Relaxed structures from a DFT study of these cases:
- a 2-atom Mg cluster on bare monoclinic HfO2(-111)
- a single Mg adatom on bare monoclinic HfO2(-111)
- a 3-atom Mg cluster on bare monoclinic HfO2(-111)
- a 4-atom Mg cluster on bare monoclinic HfO2(-111)
- a 5-atom Mg cluster on bare monoclinic HfO2(-111)
- a 6-atom Mg cluster on bare monoclinic HfO2(-111)

They can include metastable forms and reference structures, such as a clean host or a free molecule. Learned potentials proposed many of the starting structures, and made any amorphous part.

A slab (Hf36Mg6O72), relaxed in rev-vdW-DF2 with the first 36 atoms held:
114
Lattice="11.8704 0 0 -4.9449 11.0328 0 0 0 27.3" pbc="T T F"
O 7.924 3.174 2
O 2.319 6.852 2
O -3.286 10.529 2
O 10.59 0.416 2.448
O 4.985 4.093 2.448
O -0.62 7.771 2.448
O 4.385 0.5 2.553
O -1.22 4.177 2.553
O 5.045 7.855 2.553
O 8.164 0.628 2.949
Hf 9.442 2.306 2.904
O 2.559 4.306 2.949
Hf 3.837 5.984 2.904
O -3.046 7.983 2.949
Hf -1.768 9.662 2.904
O 1.771 1.988 3.136
O 8.036 5.665 3.136
O 2.431 9.343 3.136
Hf 3.79 2.556 3.16
Hf -1.815 6.234 3.16
Hf 4.451 9.911 3.16
Hf 6.25 0.095 3.445
Hf 0.579 0.316 3.425
Hf 0.645 3.772 3.445
Hf 6.844 3.994 3.425
Hf 6.91 7.45 3.445
Hf 1.239 7.671 3.425
O 5.826 2.098 3.943
O 0.221 5.776 3.943
O 6.486 9.454 3.943
O -0.571 2.208 4.154
O 5.695 5.886 4.154
O 0.09 9.564 4.154
O 8.513 3.06 4.492
O 2.908 6.738 4.492
O -2.697 10.416 4.492
O 3.729 2.896 5.146
O -1.888 6.571 5.141
O 4.397 10.241 5.141
O 6.638 0.183 5.513
O 1.034 3.84 5.513
O 7.303 7.532 5.515
O 6.495 3.943 5.741
O 0.232 0.26 5.754
O 0.884 7.623 5.754
Hf 5.473 2.028 6.043
Hf -0.121 5.705 6.062
Hf 6.157 9.367 6.054
O 4.208 0.429 6.231
O -1.388 4.091 6.23
O 4.869 7.779 6.233
Hf -0.278 2.237 6.304
Hf 5.978 5.926 6.286
Hf 0.376 9.607 6.32
Hf 8.537 3.525 6.498
Hf 2.91 7.18 6.516
Hf -2.682 10.865 6.523
O 9.635 1.669 6.579
O 4.041 5.343 6.581
O -1.566 9.029 6.596
Hf 8.377 0.077 6.751
Hf 2.755 3.773 6.782
Hf -2.824 7.436 6.793
O 1.777 1.824 7.09
O 8.012 5.505 7.093
O 2.435 9.178 7.075
O 7.214 1.926 7.311
O 1.61 5.593 7.305
O -3.988 9.274 7.335
O 4.526 2.894 7.674
O -1.12 6.532 7.651
O 5.18 10.24 7.66
O -0.279 2.613 8.347
O 5.994 6.381 8.328
O 0.411 10.077 8.341
O 8.842 3.575 8.645
O 3.221 7.224 8.673
O -2.367 10.93 8.707
O 8.042 0.002 8.849
O 2.418 3.683 8.883
O -3.194 7.34 8.913
Hf 1.453 1.737 9.338
Hf 7.686 5.434 9.308
Hf 2.092 9.107 9.303
Hf 7.613 1.991 9.367
Hf 2.017 5.658 9.502
Hf -3.587 9.354 9.475
Hf 4.484 3.254 9.645
O 0.869 7.46 9.617
Hf 5.132 10.571 9.634
O 0.209 0.11 9.669
O 6.508 3.801 9.672
Hf -1.128 6.885 9.692
O 0.036 5.058 9.757
O 6.333 8.803 9.832
O 5.729 1.49 9.943
Hf -1.249 3.423 9.922
Hf 5.026 7.161 9.888
Hf -0.544 10.909 9.969
O -1.572 8.897 10.116
O 3.986 5.245 10.21
O 9.47 1.585 10.283
O 3.927 9.036 10.348
O 3.29 1.724 10.362
O 9.455 5.294 10.432
O 1.122 10.006 10.835
O 0.426 2.592 10.864
O 6.62 6.313 10.874
Mg -1.738 8.827 12.245
Mg 0.697 3.924 12.286
Mg 0.937 6.866 12.43
Mg 7.554 7.122 12.412
Mg -1.85 5.51 12.53
Mg 1.126 9.729 12.792

A slab (Hf36Mg6O72), relaxed in PBEsol with the first 36 atoms held:
114
Lattice="11.8704 0 0 -4.9449 11.0328 0 0 0 27.3" pbc="T T F"
O 7.924 3.174 2
O 2.319 6.852 2
O -3.286 10.529 2
O 10.59 0.416 2.448
O 4.985 4.093 2.448
O -0.62 7.771 2.448
O 4.385 0.5 2.553
O -1.22 4.177 2.553
O 5.045 7.855 2.553
O 8.164 0.628 2.949
Hf 9.442 2.306 2.904
O 2.559 4.306 2.949
Hf 3.837 5.984 2.904
O -3.046 7.983 2.949
Hf -1.768 9.662 2.904
O 1.771 1.988 3.136
O 8.036 5.665 3.136
O 2.431 9.343 3.136
Hf 3.79 2.556 3.16
Hf -1.815 6.234 3.16
Hf 4.451 9.911 3.16
Hf 6.25 0.095 3.445
Hf 0.579 0.316 3.425
Hf 0.645 3.772 3.445
Hf 6.844 3.994 3.425
Hf 6.91 7.45 3.445
Hf 1.239 7.671 3.425
O 5.826 2.098 3.943
O 0.221 5.776 3.943
O 6.486 9.454 3.943
O -0.571 2.208 4.154
O 5.695 5.886 4.154
O 0.09 9.564 4.154
O 8.513 3.06 4.492
O 2.908 6.738 4.492
O -2.697 10.416 4.492
O 3.743 2.892 5.124
O -1.881 6.575 5.134
O 4.394 10.264 5.127
O 6.641 0.18 5.499
O 1.029 3.859 5.496
O 7.296 7.514 5.5
O 0.227 0.271 5.74
O 6.504 3.948 5.729
O 0.886 7.621 5.721
Hf 5.501 2.008 6.029
Hf -0.14 5.702 6.019
Hf 6.148 9.383 6.049
O 4.21 0.425 6.196
O -1.398 4.106 6.197
O 4.876 7.772 6.182
Hf -0.279 2.254 6.295
Hf 5.988 5.919 6.27
Hf 0.367 9.612 6.259
Hf 8.529 3.521 6.506
Hf 2.935 7.205 6.459
Hf -2.692 10.855 6.503
O 9.658 1.682 6.596
O 4.037 5.353 6.569
O -1.56 9.023 6.568
Hf 2.775 3.761 6.718
Hf 8.395 0.1 6.762
Hf -2.854 7.464 6.766
O 1.783 1.824 7.044
O 2.411 9.189 7.02
O 8.024 5.512 7.091
O 7.236 1.933 7.277
O 1.614 5.604 7.262
O -3.984 9.273 7.264
O 4.518 2.89 7.61
O -1.098 6.565 7.633
O 5.129 10.18 7.639
O -0.211 2.771 8.292
O 6.002 6.385 8.294
O 0.411 10.087 8.283
O 3.23 7.262 8.58
O 8.85 3.597 8.664
O -2.329 10.922 8.652
O 2.449 3.689 8.805
O 8.033 0.002 8.857
O -3.191 7.389 8.866
Hf 1.47 1.743 9.243
Hf 2.08 9.088 9.171
Hf 7.715 5.437 9.31
Hf 2.001 5.669 9.3
O 0.211 0.11 9.418
Hf 7.64 2.017 9.418
Hf -3.527 9.377 9.488
Hf 4.486 3.234 9.565
O 6.474 3.823 9.562
Hf -1.117 6.93 9.587
O 0.905 7.468 9.574
Hf 5.168 10.589 9.654
O 5.702 1.482 9.787
Hf 5.002 7.124 9.821
Hf -1.187 3.543 9.9
O 0.135 5.167 9.914
O 6.312 8.768 9.901
Hf -0.509 10.859 9.884
O 9.684 1.563 10.002
O -1.519 8.922 10.086
O 3.862 5.308 10.207
O 3.308 1.714 10.267
O -2.315 5.405 10.294
O 3.792 8.997 10.384
O 0.456 2.601 10.772
O 6.593 6.294 10.824
O 1.129 9.971 10.792
Mg 2.778 10.245 11.848
Mg 7.118 7.869 11.896
Mg 9.172 1.744 12.153
Mg 0.201 1.606 12.421
Mg -3.198 10.173 12.668
Mg 5.654 10.154 13.19

A slab (Hf36Mg6O72), relaxed in rev-vdW-DF2 with the first 36 atoms held:
114
Lattice="11.8704 0 0 -4.9449 11.0328 0 0 0 27.3" pbc="T T F"
O 7.924 3.174 2
O 2.319 6.852 2
O -3.286 10.529 2
O 10.59 0.416 2.448
O 4.985 4.093 2.448
O -0.62 7.771 2.448
O 4.385 0.5 2.553
O -1.22 4.177 2.553
O 5.045 7.855 2.553
O 8.164 0.628 2.949
Hf 9.442 2.306 2.904
O 2.559 4.306 2.949
Hf 3.837 5.984 2.904
O -3.046 7.983 2.949
Hf -1.768 9.662 2.904
O 1.771 1.988 3.136
O 8.036 5.665 3.136
O 2.431 9.343 3.136
Hf 3.79 2.556 3.16
Hf -1.815 6.234 3.16
Hf 4.451 9.911 3.16
Hf 6.25 0.095 3.445
Hf 0.579 0.316 3.425
Hf 0.645 3.772 3.445
Hf 6.844 3.994 3.425
Hf 6.91 7.45 3.445
Hf 1.239 7.671 3.425
O 5.826 2.098 3.943
O 0.221 5.776 3.943
O 6.486 9.454 3.943
O -0.571 2.208 4.154
O 5.695 5.886 4.154
O 0.09 9.564 4.154
O 8.513 3.06 4.492
O 2.908 6.738 4.492
O -2.697 10.416 4.492
O 3.737 2.889 5.142
O -1.881 6.578 5.149
O 4.387 10.265 5.135
O 6.643 0.186 5.513
O 1.035 3.86 5.512
O 7.3 7.504 5.512
O 6.504 3.944 5.748
O 0.885 7.62 5.744
O 0.223 0.275 5.757
Hf 5.494 2.012 6.05
Hf -0.137 5.711 6.042
Hf 6.151 9.386 6.072
O 4.208 0.427 6.233
O -1.399 4.107 6.211
O 4.877 7.768 6.21
Hf -0.278 2.253 6.316
Hf 5.987 5.918 6.294
Hf 0.37 9.614 6.289
Hf 8.534 3.523 6.519
Hf 2.933 7.199 6.484
Hf -2.697 10.845 6.528
O 9.655 1.684 6.623
O 4.032 5.347 6.576
O -1.555 9.017 6.587
Hf 8.401 0.083 6.78
Hf 2.774 3.756 6.751
Hf -2.856 7.461 6.797
O 1.78 1.82 7.082
O 8.029 5.508 7.12
O 2.411 9.188 7.057
O 7.225 1.928 7.327
O 1.609 5.599 7.307
O -3.983 9.268 7.277
O 4.532 2.897 7.662
O -1.098 6.549 7.682
O 5.118 10.18 7.655
O -0.22 2.788 8.333
O 5.979 6.316 8.346
O 0.402 10.072 8.334
O 3.247 7.256 8.621
O 8.851 3.593 8.697
O -2.339 10.906 8.703
O 2.445 3.68 8.852
O -3.2 7.381 8.912
O 3.103 11.029 8.905
Hf 2.083 9.088 9.233
Hf 1.472 1.732 9.291
Hf 7.722 5.433 9.347
O 0.177 0.128 9.402
Hf 7.62 2.005 9.43
Hf 2.009 5.665 9.363
Hf 4.483 3.229 9.637
O 0.905 7.461 9.626
Hf -3.583 9.375 9.569
O 6.492 3.808 9.696
Hf -1.121 6.922 9.65
Hf 5.156 10.582 9.717
O 5.697 1.46 9.836
O 6.273 8.77 9.775
Hf 5.022 7.134 9.884
Hf -1.173 3.528 9.958
O 0.141 5.151 9.993
Hf -0.532 10.832 9.958
O 9.606 1.596 10.173
O -1.538 8.894 10.174
O 3.3 1.712 10.344
O 3.859 5.294 10.289
O -2.327 5.384 10.382
O 3.788 8.98 10.471
O 0.436 2.554 10.846
O 6.625 6.317 10.896
O 1.13 9.956 10.865
Mg 2.737 10.123 12.038
Mg 7.284 7.6 12.249
Mg 9.215 1.632 12.315
Mg 0.274 1.561 12.538
Mg -3.127 10.12 12.687
Mg 5.699 10.044 13.141
